First-principles data

Within GFN1-xTB (tight binding), a sheet of MoSSe is found to have a calculated smallest direct gap of 1.375 eV.
Within GGA-PBEsol, TaVNb2O10 (Cm) is found to have a calculated smallest direct gap of 1.065 eV.